Within r²SCAN+rVV10, an m-HfO2 (-111) slab in vacuum (P21/c, 5 cation layers) (HF adsorbed on both faces, 1 per 44 Å² on each) (remark: not checked against measurements) is found to have a mean bond length of F bound to 1 cation (at the surface) of 2.02 Å, a mean Bader charge of F bound to 1 cation (at the surface) of -0.77 e, a mean bond length of O bound to 3 cations (at the surface) of 2.12 Å, a mean Bader charge of O bound to 3 cations (at the surface) of -1.31 e, a mean bond length of O bound to 4 cations (at the surface) of 2.17 Å and a mean Bader charge of O bound to 4 cations (at the surface) of -1.34 e.